Within r2SCAN + T-matrix and Boltzmann transport, the C(N) defect in beta-Si₃N₄ (P6₃/m) (Wyckoff 2c N site on the 3-fold axis, charge state +1, off-centre C, phonon–carrier scattering neglected, nd = 1×10²⁰ cm⁻³) (remark: this method missed its lab check on dopants that give free carriers; the defect's scattering is probably a little low; this method makes the pure crystal's conductivity far too high) is found to have a mean phonon-defect scattering rate (2 THz) of 0.27 ns⁻¹, a mean phonon-defect scattering rate (3 THz) of 2.8 ns⁻¹, a mean phonon-defect scattering rate (4 THz) of 3.9 ns⁻¹, a mean phonon-defect scattering rate (6 THz) of 51 ns⁻¹, a mean phonon-defect scattering rate (8 THz) of 78 ns⁻¹ and a mean phonon-defect scattering rate (12 THz) of 91 ns⁻¹.